1. Ca₂LaNi₉ [No. 166]: r²SCAN site-projected magnetic moment of Ca -0.05 μB, site-projected magnetic moment of La -0.07 μB
2. ScZr2NiAu2Al3 [Amm2]: r²SCAN volume-normalized absorption cross section of a small nanosphere in water (400–700 nm) 15 μm²/μm³, volume-normalized absorption cross section of a small nanosphere in water (700–1350 nm) 5.2 μm²/μm³